| formula | space group | system | theory | remark | result |
|---|---|---|---|---|---|
| (0001)-oriented rhombohedral O12Y4Zr3 surface | R-3, rhombohedral | 8.8 Å film | vdW-DF3-opt1 | - | calculated smallest direct gap 4.544 eV |
| cubic Ca2Sn | Fm-3m | (311) surface, 11.3 Å film | r²SCAN | - | E_surf 1.03 J m-2 |
| trigonal In5NiY3 | P31m, trigonal | neutral vacant yttrium site, 27-atom cell, from the pure elements | PET-MAD-S 1.6 (machine-learned potential) | - | defect formation energy 3.04 eV |
| monoclinic Br2I4NbRb2 | C2/m, monoclinic | - | GGA-PBEsol | - | ΔHf -1.23 eV atom⁻¹ |
| TiRh8 | I4/mmm | - | N12 | - | calculated energy band gap 0.00 eV |
| (0 1 0)-oriented orthorhombic ordered Mg0.5Cd0.5S surface | Pna2_1, orthorhombic | 12.2 Å film | GGA-PBEsol | - | ionisation energy 6.38 eV |
| Mg3Si2 | - | (100) film, about 8 Å thick, with Li for the outermost Mg | GGA-PBEsol | - | electron work function 3.67 eV |
| Sr2MnWO6 | P21/c | neutral O vacancy (site 1 of 3), 40-atom cell | r²SCAN | not the ground state | net spin magnetic moment per cell 18 Bohr magnetons; highest spin magnetic moment among all atomic sites 4.257 Bohr magnetons |
| (1 1 0)-oriented tetragonal Au2InZr3 surface | P4/mmm, tetragonal | 8.7 Å film | HSEsol | - | calculated energy band gap 0.00 eV |
| (1 0 0)-oriented tetragonal Cr8N surface | P4_2/mnm, tetragonal | 8.2 Å film | r²SCAN | - | E_surf 3.28 J m-2 |
| tetragonal AgRh4Sb3Sr2 | P-4m2, tetragonal | gold substituting for rhodium (site 1 of 3), 1 in 16 | r²SCAN | - | substitution energy 0.94 eV |
| In5AsSb4 | Cm | (010) surface, 6.8 Å film | r²SCAN | - | calculated energy band gap 0.51 eV |